EAM (force field) gives the (0001) surface of Zr3Al (space group P63/mmc) (7.5 Å film) a surface formation energy of 1.20 J/m^2.
DFT (PBE) predicts that a NiTiSi4(11-20) slab (space group #166) (5.5 Å film) (remark: doubtful: it includes the strain energy of another functional's geometry) has a surface formation energy of 1.56 J/m^2.
PET-OMAD-S+D3(BJ) (machine-learned potential) gives a ZnHgCd3Te5(0 1 0) slab (space group #8) (4.5 Å film) a surface formation energy of 0.42 J/m^2.
Measurements on BaF2 (Fm-3m) find a surface energy of 0.28 J/m² (single crystal, solid-vapour). PET-MAD-S 1.6 (machine-learned potential) gives a cotunnite-type barium fluoride(0 1 0) slab (8.2 Å film) a surface formation energy of 0.58 J/m^2.
DFT (PBEsol) gives the (001) surface of NiAl2 (space group Immm) (16.0 Å film) (remark: doubtful: it includes the strain energy of another functional's geometry) a surface formation energy of 1.82 J/m^2.
PET-MAD-S 1.6 (machine-learned potential) predicts that the (11-20) surface of AgHF2 (space group R-3m) (9.3 Å film) has a surface formation energy of 0.28 J/m^2.
In the lab, In (I4/mmm) shows a mean surface energy of 0.63 J/m² (generally measured just below melting point). DFT (PBEsol) predicts that the (101) surface of In (space group I4/mmm) (16.6 Å film) (remark: doubtful: it includes the strain energy of another functional's geometry) has a surface formation energy of 0.44 J/m^2.
DFT-LDA gives a MoWN2(11-20) slab (space group #156) (4.2 Å film) a surface formation energy of 2.94 J/m^2.
DFT (PBEsol) gives a CuAgSrSi(11-20) slab (space group #160) (8.4 Å film) (remark: doubtful: it includes the strain energy of another functional's geometry) a surface formation energy of 1.10 J/m^2.
PET-OMat-S (machine-learned potential) predicts that the (1 1 1) surface of PdSb2 (palladium diantimonide) (space group #205) (3.7 Å film) has a surface formation energy of 0.35 J/m^2.
PW91 gives a GeSc2SeTe3(1 0 0) slab (space group #44) (8.6 Å film) (remark: doubtful: it includes the strain energy of another functional's geometry) a surface formation energy of 0.21 J/m^2.
WC predicts that the (100) surface of Ag2CuSb (space group Pmn21) (9.2 Å film) (remark: doubtful: it includes the strain energy of another functional's geometry) has a surface formation energy of 0.67 J/m^2.